Computed values

## La$_{3}$Mn$_{3}$Al$_{2}$C$_{2}$ (P$\bar{4}$m2, #115)
MACE-MPA-0 (machine-learned potential) results
remark: doubtful: it relaxed to a cell whose proportions differ from the given one's by over 8%
ΔH$_{f}$: 0.08 eV/atom

## Ru2PtNiSi8 (R3m)
GGA-PBE results
ΔH$_{f}$: -0.34 eV/atom

## ZrMo$_{2}$SnS$_{8}$ (P2, #3)
MS2 results
remark: doubtful: it includes the strain energy of another functional's geometry
ΔH$_{f}$: -0.74 eV/atom

## NaLiS$_{2}$ (P3m1, #156)
WC results
ΔH$_{f}$: -0.96 eV/atom

## Au$_{4}$InSb (R3, #146)
GGA-PBEsol results
ΔH$_{f}$: -0.05 eV/atom

## GaAlBP$_{3}$ (P3m1, #156)
GGA-PBE results
ΔH$_{f}$: -0.24 eV/atom

## LiLaVAs$_{2}$ (Pmmm, #47), spin-polarized, FM
r²SCAN results
remark: doubtful: it includes the strain energy of another functional's geometry
ΔH$_{f}$: -0.86 eV/atom

## SnTiSi$_{2}$O$_{8}$ (Pmmm, #47)
GGA-PBE results
ΔH$_{f}$: -2.31 eV/atom

## Ti$_{2}$YScO$_{6}$ (P3m1, #156)
vdW-DF results
remark: doubtful: it includes the strain energy of another functional's geometry
ΔH$_{f}$: -3.28 eV/atom

## YSc3AlN5 (Cm)
MS2 results
ΔH$_{f}$: -1.75 eV/atom

## Hf$_{2}$NbC$_{3}$ (P$\bar{3}$m1, #164)
GGA-PBE results
ΔH$_{f}$: -0.88 eV/atom

## CdMnO$_{2}$ (R$\bar{3}$m, #166)
AM05 results
remark: doubtful: it includes the strain energy of another functional's geometry
ΔH$_{f}$: -1.00 eV/atom

## ZrSn3S8 (R-3m)
GGA-PBEsol results
remark: doubtful: it includes the strain energy of another functional's geometry
ΔH$_{f}$: -0.67 eV/atom

## TaReSe$_{4}$ (P2/m, #10)
rSCAN results
remark: doubtful: it includes the strain energy of another functional's geometry
ΔH$_{f}$: -0.52 eV/atom

## Y$_{2}$TaNbO$_{8}$ (C2, #5)
GGA-PBE results
ΔH$_{f}$: -3.23 eV/atom

## Nb$_{4}$AlC$_{3}$ MAX phase
DFT-LDA results
remark: doubtful: it includes the strain energy of another functional's geometry
ΔH$_{f}$: -0.65 eV/atom